formula & symmetry & case & theory & remark & result \\
\hline
h-boron nitride & P6$_{3}$/mmc, hexagonal & Ru substituting for B & r2SCAN+rVV10 & this charge state isn't settled & Ru–N nearest-neighbour bond length for charge -3 2.03 angstrom; displacement of Ru from the lattice site in charge state -3 1.02 angstrom \\
tantalum(V) nitride (Ta$_{3}$N$_{5}$) & Cmcm, orthorhombic & Ru in an interstitial position & r²SCAN & - & Ru–N nearest-neighbour bond length for charge +6 2.07 angstrom; Ru–N nearest-neighbour bond length for charge +5 2.11 angstrom; Ru–N nearest-neighbour bond length for charge +4 2.13 angstrom; Ru–N nearest-neighbour bond length for charge +2 2.09 angstrom; Ru–N nearest-neighbour bond length for charge +1 2.15 angstrom; Ru–N nearest-neighbour bond length for charge 0 2.15 angstrom \\
Al7BN8 & Cm & Ru on B's site, an ordered alloy & HSE & - & Ru–N nearest-neighbour bond length for charge -1 2.15 angstrom; displacement of Ru from the lattice site in charge state -1 0.35 angstrom; Ru–N nearest-neighbour bond length for charge -2 2.24 angstrom; displacement of Ru from the lattice site in charge state -2 0.15 angstrom \\
InAl7N8 & Cm & Ru on Al's site, an ordered alloy, on the 4b site with 4 N neighbours at a mean 1.90 Å & DD-RSH-CAM & - & Ru–N nearest-neighbour bond length for charge +3 1.84 angstrom; displacement of Ru from the lattice site in charge state +3 0.06 angstrom; Ru–N nearest-neighbour bond length for charge +2 1.86 angstrom; displacement of Ru from the lattice site in charge state +2 0.09 angstrom; Ru–N nearest-neighbour bond length for charge +1 1.94 angstrom; displacement of Ru from the lattice site in charge state +1 0.10 angstrom \\